First-principles data

HSE12 gives Ag2Sr2PSb (space group #187) (0.5 GPa) (remark: doubtful) a calculated band-gap energy of 0.49 eV.

MS-PBEl predicts that vacancy-ordered double perovskite PtRb2Cl6 (biaxially strained by -0.5% in the (001) plane) (remark: doubtful) has an electron band mass of 0.78 m0.